SrAgIn<sub>2</sub>Ge (I4mm, no. 107) by HSE06 hybrid DFT → K<sub>0</sub> 49 GPa